Calculated properties

formula	system	functional	remark	shortest non-bonded adsorbate O to surface H distance [Å]
W(CO)6 adsorbed on GaN(0001), with NH2 on three in four of the top Ga atoms and NH3 on the rest	coverage 0.95 per nm², intact	r2SCAN+rVV10	the slab has an unscreened polarization field	2.57